DFT results

formula  symmetry  case  method  remark  result
Y4CuZn2Ga  R-3m  (11-20) surface, 7.4 Å film  LDA  -  work function Φ 3.8 eV
Hf₄S₇Te  Pm  Sb substituting for Te, substituted fraction x = 1/4  r2SCAN+D3(BJ)  -  substitution energy 1.6 eV
Co₃Pt₄Cu intermetallic  P4/mmm  (110) face, 3.8 Å thick  HSE  doubtful: the cells may be in different spin or electronic states, so their differences needn't come from the stated change  net spin moment 1.1 μB/atom
SrPdAl₃ intermetallic  I4mm  -  mBEEF  doubtful: it includes the strain energy of another functional's geometry  E_form -0.6 eV per atom
AuSe₆Br₂  P1̄  -  rVV10  doubtful: the average over energy may be far from the value at the Fermi level itself, and can even change the other way  density of states N(E) averaged over approximately E_F ± 0.4 eV 0.331 states/eV per atom
manganese tin selenide (MnSn₄Se₅)  I4  -  OFR2  -  largest local magnetic moment (spin contribution) 4.341 μB
Sc₆MnGa₅ intermetallic  Immm  (001) face, 13.9 Å thick  HSE  -  density of states N(E) averaged over approximately E_F ± 0.2 eV 0.256 states/eV per atom
magnesium rhodium zinc oxide (MgRh₃Zn₂O₈)  R3̄m  neutral O vacancy defect (next to 1 Mg, 2 Rh and 1 Zn), supercell of 28 atoms  r²SCAN  -  mean radial displacement of the defect's first coordination shell (positive outward) 0.013 Å; max. displacement of host atoms 0.106 Å